DFT results

WC predicts that TaW4Mo (P-3m1) (remark: doubtful: it includes the strain energy of another functional's geometry) has a formation energy of -0.08 eV per atom.